With PET-OMat-S (machine-learned potential), we obtain for HfMo2Si2C5 (R3m) a bulk modulus B of 187 GPa.